DFT results

transition-state theory on optB88-vdW//r²SCAN+rVV10 run on clean (100) surface of TiN, reaction Ru(EtCp)(dmpd) → Ru(dmpd)* + EtCp* (Ru(EtCp)(dmpd) = (2,4-dimethylpentadienyl)(ethylcyclopentadienyl)ruthenium) at a full inhibitor layer of acetylacetone (enol) (bound by Hacac → C5H7O2* + ½ H2; 3.4 per nm²), 1.78 nm² supercell, gas pressure 10 Pa (remark: not checked against measurements; a surface atom is drawn up, over an unknown barrier; from a constrained structure, not a true saddle; its electronic state is in doubt; the final products' energy is unknown; with estimated vibrations) finished: log10 of the net rate per site in s⁻¹, ignoring competing reactions (150 °C) = -58.1, log10 of the net rate per site in s⁻¹, ignoring competing reactions (250 °C) = -47.2, log10 of the net rate per site in s⁻¹, ignoring competing reactions (350 °C) = -39.8
LAK on r²SCAN geometries run on a-InGaZnO (In:Ga:Zn = 3:2:1), Zn atom (bonded to 4 O; 3.99 Å from the defect) at an O vacancy holding two H (charge +2; as one H on metal and a hydroxyl; the missing O was bonded to 2 In and 1 Zn; nearest metals In at 1.9 Å, Zn at 2.3 Å, In at 2.6 Å, Ga at 2.9 Å and Ga at 3.3 Å) (remark: such values missed their lab check; a learned potential made the glass) finished: quadrupole coupling C_Q of ⁶⁷Zn = 26.6 MHz